Computed values

According to PET-OMat-S (machine-learned potential), Ge1 Hf1 N8 Si4 (No. 6) (remark: doubtful: the cell and its end members may not have kept one structure) has a GeSi2N4–HfSi2N4 mixing energy (P21/m endmembers as reference) of 35.22 meV per atom.